First-principles data

With LAK with a full core hole on r2SCAN geometries, we obtain for an O atom (neighbours Ga at 1.80 Å (which has 4 O), Ga at 1.87 Å (4 O), Ga at 2.17 Å (5 O)) in amorphous Ga-Zn-O with Ga:Zn = 5:1 (undefected host, quenched structure no. 5, broadening width 1 eV, energies corrected to reproduce the experimental peak in ZnO) (remark: such values missed their lab check; a learned potential made the glass) an onset of the O K-edge absorption (where the cross-section reaches 0.25 Mb) of 532.22 eV, a centroid of the O K-edge absorption (over 528 to 548 eV) of 538.83 eV, a peak energy of the O K-edge absorption (1st of 4 peaks) of 534.5 eV, a peak energy of the O K-edge absorption (2nd of 4 peaks) of 537.2 eV, a peak energy of the O K-edge absorption (3rd of 4 peaks) of 538.8 eV and a peak energy of the O K-edge absorption (4th of 4 peaks) of 545.6 eV.